{"formula": "cubic Li-Pd-In compound LiPd2In", "sg": "Fm-3m, No. 225", "xc": "HSE06", "near-Fermi-level density of states (DOS, window half-width ≈ 0.2 eV) [states/eV per atom]": 0.358, "mean Fermi velocity ⟨vF⟩ [10⁵ m/s]": 8.897}
{"formula": "tetragonal barium yttrium oxide Ba2YO4", "sg": "I4/mmm, No. 139", "xc": "AM05", "near-Fermi-level density of states (DOS, window half-width ≈ 0.2 eV) [states/eV per atom]": 1.319}
{"formula": "rhombohedral zirconium palladium nitride Zr2PdN", "sg": "R3m, No. 160", "case": "same cell size and shape as Ti2PdN", "xc": "OFR2", "near-Fermi-level density of states (DOS, window half-width ≈ 0.2 eV) [states/eV per atom]": 0.423, "mean Fermi velocity ⟨vF⟩ [10⁵ m/s]": 4.123}
{"formula": "VCo3", "sg": "Pm-3m", "xc": "AM05+SOC", "near-Fermi-level density of states (DOS, window half-width ≈ 0.2 eV) [states/eV per atom]": 0.909}
{"formula": "cubic tungsten(IV) oxide (WO2)", "sg": "Fm-3m, No. 225", "xc": "MS-B86bl", "near-Fermi-level density of states (DOS, window half-width ≈ 0.2 eV) [states/eV per atom]": 1.516, "mean Fermi velocity ⟨vF⟩ [10⁵ m/s]": 1.985}
{"formula": "tetragonal strontium iridium gallium silicide Sr2Ir2GaSi", "sg": "P4mm, No. 99", "xc": "LDA", "near-Fermi-level density of states (DOS, window half-width ≈ 0.2 eV) [states/eV per atom]": 0.519}
{"formula": "CuSnSeS2", "sg": "C2/m", "case": "on the lattice of PdSnSeS2", "xc": "LDA", "near-Fermi-level density of states (DOS, window half-width ≈ 0.2 eV) [states/eV per atom]": 0.436}
{"formula": "tetragonal Sr-Ag-Cd compound SrAg5Cd", "sg": "I-4m2, No. 119", "xc": "HSE06", "near-Fermi-level density of states (DOS, window half-width ≈ 0.2 eV) [states/eV per atom]": 0.381}
{"formula": "WC-type NbN", "sg": "P-6m2", "case": "+3.6% shear strain between [11-20] and [0001]", "xc": "SOGGA", "near-Fermi-level density of states (DOS, window half-width ≈ 0.2 eV) [states/eV per atom]": 0.128, "E(ε) − E(0) [meV atom⁻¹]": 10.32, "shear component of the stress tensor [GPa]": 8.664}
{"formula": "tetragonal CaGeN", "sg": "P4/nmm, No. 129", "xc": "SOGGA", "near-Fermi-level density of states (DOS, window half-width ≈ 0.2 eV) [states/eV per atom]": 0.175, "direction-averaged Drude plasma frequency [eV]": 5.478, "intraband plasma frequency ωp (E ∥ ab) [eV]": 6.577, "Drude plasma energy ħω_p along the c axis [eV]": 1.866, "ρ × λ (directional average) [10⁻¹⁶ Ω m²]": 17.89, "resistivity–mean free path product in the basal plane [10⁻¹⁶ Ω m²]": 12.65}
{"formula": "tetragonal Y-Hf-Cu compound YHfCu4", "sg": "P4/mmm, No. 123", "xc": "WC", "near-Fermi-level density of states (DOS, window half-width ≈ 0.2 eV) [states/eV per atom]": 0.442}
{"formula": "tetragonal hafnium aluminum silicide HfAl2Si", "sg": "I-4m2, No. 119", "xc": "PBEsol", "near-Fermi-level density of states (DOS, window half-width ≈ 0.2 eV) [states/eV per atom]": 0.244, "mean Fermi velocity ⟨vF⟩ [10⁵ m/s]": 5.134, "direction-averaged Drude plasma frequency [eV]": 3.594, "intraband plasma frequency ωp (E ∥ ab) [eV]": 3.817, "ρ × λ (directional average) [10⁻¹⁶ Ω m²]": 23.99, "resistivity–mean free path product in the basal plane [10⁻¹⁶ Ω m²]": 21.82}
{"formula": "tetragonal iron aluminum silicide Fe4Al3Si", "sg": "P4/mmm, No. 123", "xc": "HSE06", "remark": "doubtful: it relaxed to a cell whose proportions differ from the given one's by over 8%", "near-Fermi-level density of states (DOS, window half-width ≈ 0.2 eV) [states/eV per atom]": 0.219, "degree of spin polarisation around EF [%]": -18.58, "maximum local spin moment [μ_B]": 2.956}
{"formula": "tetragonal calcium scandium aluminum oxide CaSc2AlO", "sg": "P4/mmm, No. 123", "xc": "PBEsol", "near-Fermi-level density of states (DOS, window half-width ≈ 0.2 eV) [states/eV per atom]": 0.495, "shear modulus (VRH average) [GPa]": 63.62, "polycrystalline Young's modulus (Hill) [GPa]": 153.9, "C11 [GPa]": 167.4, "C12 [GPa]": 72.39, "C13 [GPa]": 37.01}
{"formula": "tetragonal strontium hafnium antimonide SrHfSb", "sg": "I4/mmm, No. 139", "xc": "SG4", "near-Fermi-level density of states (DOS, window half-width ≈ 0.2 eV) [states/eV per atom]": 0.890, "shear modulus (VRH average) [GPa]": 30.13, "polycrystalline Young's modulus (Hill) [GPa]": 74.43, "C11 [GPa]": 88.85, "C12 [GPa]": 44.66, "C13 [GPa]": 29.86}
{"formula": "L12 FePt3", "xc": "PBEsol", "remark": "not the ground state", "near-Fermi-level density of states (DOS, window half-width ≈ 0.2 eV) [states/eV per atom]": 1.175, "mean Fermi velocity ⟨vF⟩ [10⁵ m/s]": 3.089, "degree of spin polarisation around EF [%]": -42.07, "maximum local spin moment [μ_B]": 3.269, "experimental value": "ordered moment 3.3 μB (Cu3Au type, for Fe, atomically ordered, neutron diffraction)"}